InGaZnO4 (P2/m), zinc vacancy defect next to a zinc vacancy defect, Ga and Zn ordered in rows, charge -1, spin 1/2, about C1 symmetry, nucleus: Ga with 4 O at 1.83 to 1.88 Å, 3.96 Å from the atom with the most spin | hybrid DFT (HSE06) | nuclear quadrupole coupling constant (NQCC) of gallium-69: -24.4 MHz | ηQ: 0.59 | spin-up minus spin-down electron count in the atom's Voronoi cell: 0.000 electrons
ordered Hf0.5Zr0.5O2 (Pc), gallium on the hafnium site, polar orthorhombic phase, Hf and Zr in alternate (001) planes, charge -2, spin 1/2, about C1 symmetry, nucleus: Ga with 3 O at 1.96 to 2.12 Å, part of the defect and with the most spin | PBEsol on HSE06 geometries (remark: this charge is never the stable one) | nuclear quadrupole coupling constant (NQCC) of gallium-69: 16.0 MHz | spin-up minus spin-down electron count in the atom's Voronoi cell: 0.421 electrons
GaN, arsenic on the nitrogen site, charge +1, spin 1/2, about C1 symmetry, nucleus: Ga with 3 N at 1.90 to 1.91 Å and 1 As at 2.36 Å, 2.36 Å from the atom with the most spin | PBEsol on HSE06 geometries | nuclear quadrupole coupling constant (NQCC) of gallium-69: 38.7 MHz | spin-up minus spin-down electron count in the atom's Voronoi cell: 0.053 electrons
beta-Ga2O3 (C2/m), oxygen self-interstitial next to an oxygen self-interstitial, charge +1, spin 1/2, about C1 symmetry, nucleus: Ga with 6 O at 1.92 to 2.08 Å, 2.94 Å from the atom with the most spin | r²SCAN on HSE06 geometries (remark: this charge is never the stable one) | nuclear quadrupole coupling constant (NQCC) of gallium-69: -12.1 MHz | spin-up minus spin-down electron count in the atom's Voronoi cell: -0.003 electrons
rutile TiO2 (P42/mnm), gallium on the titanium site, charge 0, spin 1/2, about C1 symmetry, nucleus: Ga with 6 O at 1.93 to 2.04 Å, part of the defect, 2.04 Å from the atom with the most spin | DD-PBE0 on HSE06 geometries | nuclear quadrupole coupling constant (NQCC) of gallium-69: -8.18 MHz | spin-up minus spin-down electron count in the atom's Voronoi cell: -0.006 electrons